Simulation summary

We ran r²SCAN on O vacancy with added N near the amorphous Al2O3/amorphous InGaZnO4 interface (0.4 Å into the a-Al2O3 from interface 2) (remark: one site in one model; shallow levels aren't counted; includes a wider rearrangement of the stack) and found that its stable charge state at the a-InGaZnO4 VBM is 4 e and its stable charge state at the CBM of amorphous InGaZnO4 is -1 e. We ran TASK on Al on Ga's site with added F near the interface of amorphous SiO2 on amorphous InGaZnO4 (model 2) (2.3 Å into the a-InGaZnO4 from interface 1) (remark: one site in one model; shallow levels aren't counted; the passivant doesn't stay bonded at the defect; includes a wider rearrangement of the stack; its depth differs with its charge) and found that its stable charge state at the a-InGaZnO4 VBM is 2 e and its stable charge state at the CBM of amorphous InGaZnO4 is -1 e. When O vacancy with added S near the amorphous HfO2/amorphous InGaZnO4 interface (0.8 Å into the a-InGaZnO4 from interface 1) is calculated with r²SCAN (remark: one site in one model; shallow levels aren't counted; the passivant doesn't stay bonded at the defect; includes a wider rearrangement of the stack), the stable charge state at the a-InGaZnO4 VBM is 4 e and the stable charge state at the CBM of amorphous InGaZnO4 is 2 e.